ordered AlAs0.25P0.75 (space group P3m1, No. 156), interstitial H / r2SCAN+rVV10, against HSE06's band edges / donor energy level below the bottom of the conduction band 1.36 eV / defect acceptor level above the valence band edge 1.02 eV / distance of the deepest charge transition level from the closer band edge 1.02 eV / E_f(H_i⁺, EF = E_VBM) 1.13 eV
Y2Al25N27 (space group F222, No. 22), substitutional Be impurity at the Al site / r2SCAN, against HSE06's band edges / donor energy level below the bottom of the conduction band 1.90 eV / defect acceptor level above the valence band edge 1.82 eV / distance of the deepest charge transition level from the closer band edge 1.82 eV
TaI3Br (space group C2/m, No. 12), interstitial H / r2SCAN+rVV10, against HSE06's band edges (remark: relaxed again to an a axis 9% shorter than its try's) / donor energy level below the bottom of the conduction band 0.84 eV / defect acceptor level above the valence band edge 0.73 eV / distance of the deepest charge transition level from the closer band edge 0.26 eV / E_f(H_i⁺, EF = E_VBM) 0.80 eV
chalcopyrite CuBTe2, interstitial H / r2SCAN, against HSE06's band edges / donor energy level below the bottom of the conduction band 1.80 eV / E_f(H_i⁺, EF = E_VBM) 1.78 eV
CdInPS (space group R3m, No. 160), substitutional Si impurity at the P site / r2SCAN, against HSE06's band edges / donor energy level below the bottom of the conduction band 1.20 eV / distance of the deepest charge transition level from the closer band edge 0.33 eV / Si acceptor level above the valence band maximum 0.33 eV
HgBe3Te4 (space group Pmn21), interstitial H / r2SCAN+rVV10, against HSE06's band edges / donor energy level below the bottom of the conduction band 1.12 eV / defect acceptor level above the valence band edge 0.74 eV / distance of the deepest charge transition level from the closer band edge 0.74 eV / E_f(H_i⁺, EF = E_VBM) 1.41 eV
chalcopyrite CuBS2, interstitial H / r2SCAN+rVV10, against HSE06's band edges / donor energy level below the bottom of the conduction band 1.61 eV / defect acceptor level above the valence band edge 1.13 eV / distance of the deepest charge transition level from the closer band edge 1.13 eV
B2 cesium iodide, substitutional Te impurity at the I site / r2SCAN+rVV10, against HSE06's band edges / donor energy level below the bottom of the conduction band 3.94 eV / dopant acceptor ionization energy EA − EV 2.12 eV / distance of the deepest charge transition level from the closer band edge 2.12 eV
Ti2SnO6 (space group P-31m, No. 162), interstitial F / r2SCAN, against HSE06's band edges / donor energy level below the bottom of the conduction band 1.42 eV / distance of the deepest charge transition level from the closer band edge 1.42 eV / defect acceptor level above the valence band edge 2.05 eV
Al2TiO5 (space group Cc), interstitial F / r2SCAN, against HSE06's band edges / donor energy level below the bottom of the conduction band 2.93 eV / defect acceptor level above the valence band edge 1.96 eV / distance of the deepest charge transition level from the closer band edge 1.96 eV
PtGeSe (space group Pca21), interstitial H / a hydrogen-like model (on r2SCAN+rVV10's band mass) (remark: a hydrogen-like estimate) / donor energy level below the bottom of the conduction band 0.00 eV / distance of the deepest charge transition level from the closer band edge 0.00 eV
YCu2ScTe2Se2 (space group R3m), interstitial H / r2SCAN, against HSE06's band edges / donor energy level below the bottom of the conduction band 1.11 eV / distance of the deepest charge transition level from the closer band edge 0.07 eV / defect acceptor level above the valence band edge 0.07 eV / E_f(H_i⁺, EF = E_VBM) 1.79 eV
rhombohedral perovskite BiAlO3, interstitial Ar / r2SCAN, against HSE06's band edges / donor energy level below the bottom of the conduction band 2.06 eV / defect acceptor level above the valence band edge 3.91 eV / distance of the deepest charge transition level from the closer band edge 2.06 eV
Sr5Bi2SnO12 (space group P21/c, No. 14), substitutional Na impurity at the Sr site / r2SCAN, against HSE06's band edges / donor energy level below the bottom of the conduction band 1.39 eV / defect acceptor level above the valence band edge 1.01 eV / distance of the deepest charge transition level from the closer band edge 1.01 eV
SrLaAlGeO6 (space group R3), interstitial Au / r2SCAN, against HSE06's band edges / donor energy level below the bottom of the conduction band 1.64 eV / defect acceptor level above the valence band edge 3.61 eV / distance of the deepest charge transition level from the closer band edge 1.91 eV
Y2O3 (space group R-3c), interstitial K / r2SCAN, against HSE06's band edges / donor energy level below the bottom of the conduction band 0.68 eV / distance of the deepest charge transition level from the closer band edge 0.68 eV